Relaxed structures from a DFT study of these cases, among others:
- the reaction OH(surface) + HF(g) → F(surface) + H2O(g) on GaN(0001), with OH on three in four of the top Ga atoms and H2O on the rest, after replacing 1.0 OH per nm² by F
- the reaction OH(surface) + 1/2 F2(g) → F(surface) + 1/2 O2(g) + 1/2 H2(g) on GaN(0001), with OH on three in four of the top Ga atoms and H2O on the rest, after replacing 1.0 OH per nm² by F
- the reaction OH(surface) + HF(g) → F(surface) + H2O(g) on GaN(0001), with OH on three in four of the top Ga atoms and H2O on the rest, after replacing 2.9 OH per nm² by F
- the reaction OH(surface) + 1/2 F2(g) → F(surface) + 1/2 O2(g) + 1/2 H2(g) on GaN(0001), with OH on three in four of the top Ga atoms and H2O on the rest, after replacing 2.9 OH per nm² by F
- the removal of one surface atom as GaF3(g) on GaN(0001), with OH on three in four of the top Ga atoms and H2O on the rest, after replacing 2.9 OH per nm² by F
- the reaction OH(surface) + HF(g) → F(surface) + H2O(g) on GaN(0001), with OH on three in four of the top Ga atoms and H2O on the rest, after replacing 5.7 OH per nm² by F
- the reaction OH(surface) + 1/2 F2(g) → F(surface) + 1/2 O2(g) + 1/2 H2(g) on GaN(0001), with OH on three in four of the top Ga atoms and H2O on the rest, after replacing 5.7 OH per nm² by F
- the removal of one surface atom as GaF3(g) on GaN(0001), with OH on three in four of the top Ga atoms and H2O on the rest, after replacing 5.7 OH per nm² by F

They can include metastable forms and reference structures, such as a clean host or a free molecule. Learned potentials proposed many of the starting structures, and made any amorphous part.

The surface at one coverage (FGa48H23N48O11), relaxed in r2SCAN+rVV10 with the first 57 atoms held:
131
Lattice="11.0056 0 0 -5.5028 9.5311 0 0 0 31" pbc="T T F"
H 1.828 0.011 2
H -0.904 1.588 2.001
H 1.827 3.166 2.001
H 7.331 3.188 2
H 4.599 4.765 2.001
H 7.33 6.343 2
H 1.828 6.365 2.001
H -0.904 7.942 2.001
H 1.828 9.52 2.001
N 7.339 0.003 3.021
N 4.586 1.588 2.954
N 10.085 1.588 3.021
N 1.836 3.18 3.021
N 7.339 3.174 3.02
N -0.917 4.766 2.954
N 4.582 4.765 3.021
N -3.667 6.357 3.02
N 1.836 6.351 3.021
N -0.921 7.942 3.021
N 4.586 7.943 2.954
N -3.667 9.528 3.02
Ga 3.708 0.068 3.604
Ga 0.917 1.588 3.64
Ga 6.341 1.589 3.604
Ga 3.708 3.109 3.604
Ga -1.795 3.245 3.604
Ga 0.839 4.766 3.604
Ga 6.42 4.765 3.64
Ga -1.795 6.286 3.604
Ga 3.708 6.422 3.604
Ga 0.917 7.943 3.641
Ga 6.342 7.943 3.604
Ga 3.708 9.463 3.603
N 3.668 0 5.56
N 9.171 0 5.56
N 0.917 1.589 5.56
N 6.42 1.589 5.56
N -1.834 3.177 5.56
N 3.668 3.177 5.56
N 0.917 4.766 5.56
N 6.42 4.766 5.56
N -1.834 6.354 5.56
N 3.668 6.354 5.56
N -4.586 7.943 5.56
N 0.917 7.943 5.56
Ga 1.834 0 6.198
Ga 7.337 0 6.198
Ga -0.917 1.589 6.198
Ga 4.586 1.589 6.198
Ga 1.834 3.177 6.198
Ga 7.337 3.177 6.198
Ga -0.917 4.766 6.198
Ga 4.586 4.766 6.198
Ga -3.669 6.354 6.198
Ga 1.834 6.354 6.198
Ga -0.917 7.943 6.198
Ga 4.586 7.943 6.198
N 7.337 0.004 8.138
N -0.912 1.599 8.133
N 4.583 1.595 8.143
N 1.839 3.172 8.146
N 7.331 3.168 8.142
N -0.913 4.766 8.143
N 4.588 4.776 8.148
N 7.339 6.341 8.131
N 4.578 7.939 8.147
N -0.908 7.952 8.133
N -3.676 9.521 8.129
N 1.832 6.353 8.15
Ga 3.66 0.007 8.775
Ga 9.174 0.015 8.775
Ga 0.919 1.575 8.78
Ga 6.411 1.582 8.811
Ga 3.679 3.186 8.797
Ga 9.163 3.18 8.786
Ga 0.919 4.76 8.79
Ga 6.425 4.756 8.801
Ga -1.831 6.364 8.766
Ga 3.662 6.354 8.814
Ga 6.42 7.925 8.775
Ga 0.924 7.951 8.794
N 3.644 0.005 10.705
N 9.189 0.034 10.708
N 0.93 1.559 10.711
N -1.843 3.194 10.73
N 3.678 3.204 10.748
N 6.434 4.749 10.73
N -1.817 6.375 10.698
N 6.419 7.901 10.712
N 0.927 7.96 10.732
N 6.397 1.572 10.764
N 0.919 4.744 10.757
N 3.648 6.367 10.79
Ga 1.844 3.146 11.302
Ga -0.931 4.778 11.305
Ga -0.914 7.971 11.315
Ga 4.593 7.966 11.296
Ga 7.358 0.008 11.392
Ga -0.898 1.62 11.373
Ga 4.556 1.585 11.391
Ga 7.33 3.164 11.413
Ga 4.618 4.781 11.415
Ga -3.646 6.328 11.369
Ga 1.8 6.362 11.406
Ga -3.676 9.497 11.371
F -0.998 8.16 13.108
O 4.168 1.624 13.196
O -0.605 1.871 13.17
O 1.891 2.877 13.217
O 7.535 2.922 13.213
O 4.992 4.834 13.201
O -0.908 5.101 13.215
O -3.342 6.253 13.183
O 1.443 6.285 13.213
O 4.665 8.29 13.204
O -3.958 9.338 13.196
O 2.177 9.349 13.203
H 2.709 2.293 13.401
H -1.75 5.601 13.438
H -0.076 5.647 13.412
H 3.858 8.831 13.435
H 5.536 8.799 13.381
H 1.04 2.408 13.458
H -3.411 8.614 13.54
H 4.226 0.732 13.567
H 7.521 0.667 13.641
H 9.653 2.335 13.576
H 6.905 5.824 13.607
H 1.477 7.172 13.601
H 6.76 3.256 13.685
H 4.227 4.912 13.78

The surface at one coverage (F3Ga48H21N48O9), relaxed in r2SCAN+rVV10 with the first 57 atoms held:
129
Lattice="11.0056 0 0 -5.5028 9.5311 0 0 0 31" pbc="T T F"
H 1.828 0.011 2
H -0.904 1.588 2.001
H 1.827 3.166 2.001
H 7.331 3.188 2
H 4.599 4.765 2.001
H 7.33 6.343 2
H 1.828 6.365 2.001
H -0.904 7.942 2.001
H 1.828 9.52 2.001
N 7.339 0.003 3.021
N 4.586 1.588 2.954
N 10.085 1.588 3.021
N 1.836 3.18 3.021
N 7.339 3.174 3.02
N -0.917 4.766 2.954
N 4.582 4.765 3.021
N -3.667 6.357 3.02
N 1.836 6.351 3.021
N -0.921 7.942 3.021
N 4.586 7.943 2.954
N -3.667 9.528 3.02
Ga 3.708 0.068 3.604
Ga 0.917 1.588 3.64
Ga 6.341 1.589 3.604
Ga 3.708 3.109 3.604
Ga -1.795 3.245 3.604
Ga 0.839 4.766 3.604
Ga 6.42 4.765 3.64
Ga -1.795 6.286 3.604
Ga 3.708 6.422 3.604
Ga 0.917 7.943 3.641
Ga 6.342 7.943 3.604
Ga 3.708 9.463 3.603
N 3.668 0 5.56
N 9.171 0 5.56
N 0.917 1.589 5.56
N 6.42 1.589 5.56
N -1.834 3.177 5.56
N 3.668 3.177 5.56
N 0.917 4.766 5.56
N 6.42 4.766 5.56
N -1.834 6.354 5.56
N 3.668 6.354 5.56
N -4.586 7.943 5.56
N 0.917 7.943 5.56
Ga 1.834 0 6.198
Ga 7.337 0 6.198
Ga -0.917 1.589 6.198
Ga 4.586 1.589 6.198
Ga 1.834 3.177 6.198
Ga 7.337 3.177 6.198
Ga -0.917 4.766 6.198
Ga 4.586 4.766 6.198
Ga -3.669 6.354 6.198
Ga 1.834 6.354 6.198
Ga -0.917 7.943 6.198
Ga 4.586 7.943 6.198
N -0.913 1.594 8.133
N 4.588 1.595 8.147
N 1.836 3.173 8.142
N 7.337 3.165 8.143
N -0.915 4.77 8.14
N 4.583 4.773 8.137
N 7.336 6.342 8.128
N 1.829 6.361 8.145
N -0.91 7.941 8.143
N 4.584 7.955 8.133
N -3.667 9.525 8.133
N 1.825 9.524 8.157
Ga 3.674 0 8.779
Ga 9.172 0.012 8.791
Ga 0.916 1.579 8.776
Ga 6.415 1.583 8.816
Ga -1.828 3.182 8.786
Ga 3.672 3.183 8.788
Ga 0.919 4.767 8.785
Ga 6.422 4.757 8.775
Ga -1.84 6.356 8.788
Ga 3.667 6.374 8.779
Ga 0.912 7.936 8.831
Ga 6.419 7.927 8.77
N 3.67 0.005 10.712
N 9.177 0.035 10.727
N 0.929 1.567 10.716
N -1.823 3.19 10.726
N 3.671 3.206 10.747
N 6.415 4.743 10.704
N 0.924 4.755 10.733
N -1.851 6.353 10.724
N 3.677 6.395 10.712
N 6.427 7.915 10.699
N 6.404 1.582 10.786
N 0.904 7.923 10.8
Ga 1.832 3.169 11.31
Ga -0.916 4.781 11.347
Ga 4.596 4.803 11.299
Ga -3.664 9.503 11.283
Ga -0.906 1.611 11.391
Ga 4.561 1.593 11.403
Ga 7.348 3.176 11.352
Ga 1.857 6.335 11.407
Ga 7.327 6.332 11.379
Ga -0.952 7.94 11.402
Ga 4.599 7.981 11.364
Ga 1.847 9.523 11.384
F 7.552 3.328 13.125
F -0.749 5.102 13.116
O 4.141 1.707 13.186
O -0.542 1.87 13.175
O 1.848 2.918 13.22
O 4.664 5.077 13.202
O 2.247 6.098 13.182
O 7.057 6.203 13.199
O -1.337 8.134 13.194
O 4.889 8.173 13.17
O -3.756 9.262 13.202
F 2.06 9.511 13.154
H 0.979 2.449 13.439
H 2.668 2.359 13.433
H 3.818 5.561 13.447
H 5.496 5.619 13.404
H -2.966 8.697 13.439
H -4.638 8.785 13.393
H 7.556 5.446 13.543
H 4.149 8.62 13.603
H 4.419 0.937 13.697
H -1.284 2.249 13.662
H 1.52 5.722 13.69
H -1.155 7.32 13.681

The surface at one coverage (F3Ga48H21N48O9), relaxed in r2SCAN+rVV10 with the first 57 atoms held:
129
Lattice="11.0056 0 0 -5.5028 9.5311 0 0 0 31" pbc="T T F"
H 1.828 0.011 2
H -0.904 1.588 2.001
H 1.827 3.166 2.001
H 7.331 3.188 2
H 4.599 4.765 2.001
H 7.33 6.343 2
H 1.828 6.365 2.001
H -0.904 7.942 2.001
H 1.828 9.52 2.001
N 7.339 0.003 3.021
N 4.586 1.588 2.954
N 10.085 1.588 3.021
N 1.836 3.18 3.021
N 7.339 3.174 3.02
N -0.917 4.766 2.954
N 4.582 4.765 3.021
N -3.667 6.357 3.02
N 1.836 6.351 3.021
N -0.921 7.942 3.021
N 4.586 7.943 2.954
N -3.667 9.528 3.02
Ga 3.708 0.068 3.604
Ga 0.917 1.588 3.64
Ga 6.341 1.589 3.604
Ga 3.708 3.109 3.604
Ga -1.795 3.245 3.604
Ga 0.839 4.766 3.604
Ga 6.42 4.765 3.64
Ga -1.795 6.286 3.604
Ga 3.708 6.422 3.604
Ga 0.917 7.943 3.641
Ga 6.342 7.943 3.604
Ga 3.708 9.463 3.603
N 3.668 0 5.56
N 9.171 0 5.56
N 0.917 1.589 5.56
N 6.42 1.589 5.56
N -1.834 3.177 5.56
N 3.668 3.177 5.56
N 0.917 4.766 5.56
N 6.42 4.766 5.56
N -1.834 6.354 5.56
N 3.668 6.354 5.56
N -4.586 7.943 5.56
N 0.917 7.943 5.56
Ga 1.834 0 6.198
Ga 7.337 0 6.198
Ga -0.917 1.589 6.198
Ga 4.586 1.589 6.198
Ga 1.834 3.177 6.198
Ga 7.337 3.177 6.198
Ga -0.917 4.766 6.198
Ga 4.586 4.766 6.198
Ga -3.669 6.354 6.198
Ga 1.834 6.354 6.198
Ga -0.917 7.943 6.198
Ga 4.586 7.943 6.198
N 7.331 0.002 8.146
N -0.916 1.601 8.132
N 4.59 1.587 8.146
N 1.836 3.167 8.134
N -0.916 4.771 8.136
N 4.591 4.772 8.146
N 7.338 6.338 8.144
N 1.836 6.354 8.143
N -0.912 7.947 8.139
N 4.581 7.95 8.14
N -3.669 9.523 8.128
N 7.328 3.174 8.158
Ga 3.663 0.002 8.789
Ga 9.17 0.02 8.779
Ga 0.916 1.573 8.776
Ga 6.414 1.582 8.826
Ga -1.833 3.189 8.791
Ga 3.674 3.177 8.779
Ga 0.916 4.755 8.77
Ga 6.416 4.76 8.822
Ga -1.828 6.359 8.786
Ga 3.672 6.361 8.787
Ga 0.919 7.944 8.791
Ga 6.422 7.934 8.77
N 9.18 0.042 10.712
N 0.924 1.561 10.704
N -1.828 3.211 10.728
N 3.671 3.183 10.712
N 0.93 4.744 10.712
N -1.823 6.368 10.727
N 3.671 6.382 10.747
N 0.923 7.932 10.738
N 6.415 7.92 10.701
N -1.852 9.529 10.725
N 6.406 1.569 10.799
N 6.404 4.759 10.791
Ga 1.839 3.151 11.283
Ga 1.832 6.345 11.309
Ga 4.596 7.98 11.296
Ga -0.904 1.626 11.368
Ga 4.55 1.587 11.399
Ga 7.35 3.168 11.385
Ga -0.905 4.787 11.389
Ga 4.561 4.771 11.405
Ga -3.657 6.354 11.352
Ga -0.917 7.958 11.35
Ga -3.679 9.508 11.381
Ga 1.858 9.514 11.407
F -3.449 6.505 13.126
F -0.749 8.284 13.119
O -0.617 1.816 13.174
O 4.157 1.776 13.192
O 1.756 2.906 13.203
F 7.562 3.154 13.155
O 4.14 4.882 13.188
O -0.54 5.048 13.173
O 1.846 6.091 13.219
O 4.655 8.253 13.2
O 2.248 9.274 13.183
O -3.952 9.374 13.2
H 2.553 2.339 13.429
H 0.878 2.428 13.397
H 2.666 5.53 13.43
H 0.973 5.624 13.434
H 3.803 8.736 13.438
H 5.483 8.798 13.403
H -3.468 8.605 13.536
H 9.647 2.268 13.601
H 4.323 0.953 13.67
H 4.408 4.104 13.693
H -1.283 5.436 13.654
H 1.522 8.884 13.684

The surface at one coverage (F6Ga48H18N48O6), relaxed in r2SCAN+rVV10 with the first 57 atoms held:
126
Lattice="11.0056 0 0 -5.5028 9.5311 0 0 0 31" pbc="T T F"
H 1.828 0.011 2
H -0.904 1.588 2.001
H 1.827 3.166 2.001
H 7.331 3.188 2
H 4.599 4.765 2.001
H 7.33 6.343 2
H 1.828 6.365 2.001
H -0.904 7.942 2.001
H 1.828 9.52 2.001
N 7.339 0.003 3.021
N 4.586 1.588 2.954
N 10.085 1.588 3.021
N 1.836 3.18 3.021
N 7.339 3.174 3.02
N -0.917 4.766 2.954
N 4.582 4.765 3.021
N -3.667 6.357 3.02
N 1.836 6.351 3.021
N -0.921 7.942 3.021
N 4.586 7.943 2.954
N -3.667 9.528 3.02
Ga 3.708 0.068 3.604
Ga 0.917 1.588 3.64
Ga 6.341 1.589 3.604
Ga 3.708 3.109 3.604
Ga -1.795 3.245 3.604
Ga 0.839 4.766 3.604
Ga 6.42 4.765 3.64
Ga -1.795 6.286 3.604
Ga 3.708 6.422 3.604
Ga 0.917 7.943 3.641
Ga 6.342 7.943 3.604
Ga 3.708 9.463 3.603
N 3.668 0 5.56
N 9.171 0 5.56
N 0.917 1.589 5.56
N 6.42 1.589 5.56
N -1.834 3.177 5.56
N 3.668 3.177 5.56
N 0.917 4.766 5.56
N 6.42 4.766 5.56
N -1.834 6.354 5.56
N 3.668 6.354 5.56
N -4.586 7.943 5.56
N 0.917 7.943 5.56
Ga 1.834 0 6.198
Ga 7.337 0 6.198
Ga -0.917 1.589 6.198
Ga 4.586 1.589 6.198
Ga 1.834 3.177 6.198
Ga 7.337 3.177 6.198
Ga -0.917 4.766 6.198
Ga 4.586 4.766 6.198
Ga -3.669 6.354 6.198
Ga 1.834 6.354 6.198
Ga -0.917 7.943 6.198
Ga 4.586 7.943 6.198
N 1.841 0.002 8.14
N -0.914 1.582 8.144
N 4.581 1.595 8.142
N 1.829 3.168 8.14
N 7.341 3.178 8.126
N -0.919 4.771 8.128
N 4.581 4.768 8.144
N 7.332 6.348 8.126
N 1.843 6.361 8.149
N -0.909 7.947 8.144
N 1.833 9.518 8.149
N 4.576 7.948 8.151
Ga 3.677 0.002 8.791
Ga 9.166 0.006 8.817
Ga 0.914 1.58 8.797
Ga 6.425 1.59 8.764
Ga -1.829 3.18 8.776
Ga 3.663 3.183 8.791
Ga 0.913 4.769 8.764
Ga 6.419 4.759 8.782
Ga -1.84 6.357 8.776
Ga 3.677 6.356 8.818
Ga 0.914 7.934 8.823
Ga 6.418 7.938 8.764
N 3.684 0.013 10.749
N 6.422 1.597 10.689
N -1.824 3.185 10.704
N 3.648 3.184 10.749
N 0.909 4.763 10.689
N 6.421 4.752 10.708
N -1.847 6.36 10.704
N -4.579 7.937 10.689
N 9.157 0.019 10.786
N 0.921 1.567 10.753
N 3.691 6.356 10.786
N 0.908 7.921 10.79
Ga 4.606 1.605 11.309
Ga 1.81 3.186 11.312
Ga 7.353 3.179 11.332
Ga -0.927 4.778 11.329
Ga 7.332 6.34 11.332
Ga -3.664 9.505 11.312
Ga 7.31 0.012 11.375
Ga -0.924 1.616 11.415
Ga 4.612 4.756 11.415
Ga 1.838 6.324 11.375
Ga -0.939 7.923 11.415
Ga 4.609 7.96 11.372
F 6.981 0.152 13.128
F 7.494 3.025 13.102
F -0.866 4.98 13.099
F 1.884 5.968 13.128
F 7.127 6.295 13.102
F 4.892 8.178 13.125
O 4.774 1.813 13.211
O -0.613 1.932 13.198
O 1.543 3.228 13.213
O 4.726 4.33 13.199
O -1.365 8.034 13.198
O -3.567 9.253 13.213
H 0.621 2.761 13.38
H 4.83 2.845 13.38
H -2.701 8.688 13.381
H 5.597 1.373 13.515
H 1.514 4.162 13.516
H -4.36 8.76 13.517
H 9.61 2.27 13.657
H 5.41 4.838 13.658
H -1.269 7.187 13.655

The surface at one coverage (F9Ga48H15N48O3), relaxed in r2SCAN+rVV10 with the first 57 atoms held:
123
Lattice="11.0056 0 0 -5.5028 9.5311 0 0 0 31" pbc="T T F"
H 1.828 0.011 2
H -0.904 1.588 2.001
H 1.827 3.166 2.001
H 7.331 3.188 2
H 4.599 4.765 2.001
H 7.33 6.343 2
H 1.828 6.365 2.001
H -0.904 7.942 2.001
H 1.828 9.52 2.001
N 7.339 0.003 3.021
N 4.586 1.588 2.954
N 10.085 1.588 3.021
N 1.836 3.18 3.021
N 7.339 3.174 3.02
N -0.917 4.766 2.954
N 4.582 4.765 3.021
N -3.667 6.357 3.02
N 1.836 6.351 3.021
N -0.921 7.942 3.021
N 4.586 7.943 2.954
N -3.667 9.528 3.02
Ga 3.708 0.068 3.604
Ga 0.917 1.588 3.64
Ga 6.341 1.589 3.604
Ga 3.708 3.109 3.604
Ga -1.795 3.245 3.604
Ga 0.839 4.766 3.604
Ga 6.42 4.765 3.64
Ga -1.795 6.286 3.604
Ga 3.708 6.422 3.604
Ga 0.917 7.943 3.641
Ga 6.342 7.943 3.604
Ga 3.708 9.463 3.603
N 3.668 0 5.56
N 9.171 0 5.56
N 0.917 1.589 5.56
N 6.42 1.589 5.56
N -1.834 3.177 5.56
N 3.668 3.177 5.56
N 0.917 4.766 5.56
N 6.42 4.766 5.56
N -1.834 6.354 5.56
N 3.668 6.354 5.56
N -4.586 7.943 5.56
N 0.917 7.943 5.56
Ga 1.834 0 6.198
Ga 7.337 0 6.198
Ga -0.917 1.589 6.198
Ga 4.586 1.589 6.198
Ga 1.834 3.177 6.198
Ga 7.337 3.177 6.198
Ga -0.917 4.766 6.198
Ga 4.586 4.766 6.198
Ga -3.669 6.354 6.198
Ga 1.834 6.354 6.198
Ga -0.917 7.943 6.198
Ga 4.586 7.943 6.198
N 1.83 0.005 8.137
N 7.338 0 8.134
N -0.913 1.588 8.148
N 4.578 1.581 8.136
N 1.834 3.175 8.131
N 7.335 3.187 8.15
N -0.923 4.764 8.143
N 4.601 4.766 8.147
N 1.838 6.36 8.13
N -0.918 7.938 8.145
N 4.579 7.948 8.139
N 7.34 6.344 8.154
Ga 9.167 0.003 8.798
Ga 0.921 1.593 8.791
Ga 6.413 1.59 8.769
Ga -1.833 3.174 8.8
Ga 3.671 3.177 8.774
Ga 0.918 4.771 8.762
Ga 6.423 4.766 8.833
Ga -1.828 6.35 8.811
Ga 3.672 6.355 8.788
Ga 0.919 7.943 8.781
Ga 6.414 7.941 8.77
Ga -1.84 9.525 8.791
N 0.931 1.603 10.747
N 6.401 1.585 10.694
N 3.668 3.175 10.707
N 9.174 3.17 10.749
N 0.928 4.773 10.683
N 3.675 6.354 10.722
N 0.922 7.946 10.715
N 6.409 7.947 10.693
N -1.855 9.516 10.742
N 9.152 0.012 10.757
N 6.427 4.766 10.824
N -1.817 6.344 10.777
Ga 7.312 0.006 11.319
Ga 4.574 1.587 11.348
Ga 1.846 3.205 11.305
Ga 1.84 6.356 11.347
Ga -3.685 9.521 11.322
Ga -0.916 1.592 11.387
Ga 7.338 3.144 11.378
Ga -0.887 4.75 11.367
Ga 4.564 4.766 11.383
Ga -3.665 6.386 11.38
Ga -0.904 7.942 11.377
Ga 4.578 7.938 11.364
F -0.603 1.387 13.139
F 4.55 1.606 13.112
F 7.428 2.718 13.113
F -0.578 4.489 13.107
F 4.247 4.626 13.136
F 1.769 6.332 13.108
F -3.562 6.785 13.121
F 4.683 7.966 13.123
F -0.676 8.184 13.135
O 7.05 0.067 13.232
O 1.895 3.437 13.224
O -3.917 9.428 13.24
H 0.721 0.314 13.483
H 6.998 1.004 13.53
H 2.726 3.92 13.475
H 1.108 3.964 13.504
H -3.934 8.478 13.511
H 0.714 9.118 13.477
